Formula; Symmetry; System; Method; Result
FeCo1−xSix (x = 0.5); No. 221; statistically disordered mixed crystal; r2SCAN meta-GGA; volume 11.1 Å^3/atom
V1.25Ga0.75O3; C2/c; random alloy; r2SCAN+U; mean absolute spin magnetic moment within V atomic spheres 1.48 Bohr magnetons
(001)-oriented Pt6 Si5 surface; No. 11; Pt-terminated, with PtSi beneath; r2SCAN meta-GGA; work function 5.11 eV
witherite (BaCO3); Pnma; (001) surface, ending in Ba over O; r2SCAN meta-GGA; Δz of surface Ba (positive away from the slab center) -0.21 angstrom